InCl3(ads) on surface-fluorinated monoclinic-phase HfO2(-111) with 18.3 F per 100 Å², adsorbed without dissociation, 0.76/nm² / r2SCAN+rVV10 (remark: partly dissociated, with a bond stretched by over 18%; the surface is metastable, as it has a lower form; a bond of the surface opens) / shortest bond length between an Cl atom of the adsorbate and an Hf atom of the surface: 2.51 Å / shortest bond length between an In atom of the adsorbate and an F atom of the surface: 2.15 Å / largest change in d(In–Cl) from the free to the adsorbed molecule: 0.427 Å